Computed values

crystal, space group, functional, remark, magnetic moment [Bohr magnetons per atom]
hexagonal ordered Ni3Cd0.5Zn0.5B2, "P6_422, #181", r2SCAN, -, 0.00
orthorhombic MoVC, "Pnma, #62", r2SCAN, -, 0.00
Mg3Sn3Sb2I12, P3m1, r²SCAN+rVV10, -, 0.00
TaNb2B6, P6/mmm, r2SCAN, -, 0.00
U2Zr7C5N4, Immm, r2SCAN, -, 0.00
tetragonal CrNiMgO4, "P4_122, #91", r²SCAN+U, the magnetic order is undecided, 0.00
trigonal Hg7MoSbP12, "P-3, #147", r²SCAN+rVV10, -, 0.00
Tl2WO4, Fddd, r²SCAN+rVV10, -, 0.00
BaMn3Co8Ge3As2, P4/nmm, r2SCAN, the magnetic order is undecided, 0.95
cubic TcZr, "Pm-3m, #221", r2SCAN, -, 0.00
MgGa2Te2Se2, C2, r²SCAN+rVV10, -, 0.00
tetragonal Pd4SrNaSi4, "P4/mmm, #123", r2SCAN, -, 0.00